Computed values

| crystal | symmetry | theory | result |
|---|---|---|---|
| monoclinic Ti₂Nb₃Si₄ | P2₁/c | DFT-r2SCAN | states at the Fermi level 0.37 per eV per atom |
| tetragonal CaMg₂Zn | P4/nmm | DFT-r2SCAN | plasma frequency 5.20 eV; rms Fermi velocity 7.15 ×10⁵ m/s; resistivity times mean free path 14.1 ×10⁻¹⁶ Ω m²; lowest plasma frequency 4.02 eV; highest plasma frequency 5.69 eV; resistivity times mean free path along best axis 12.6 ×10⁻¹⁶ Ω m² |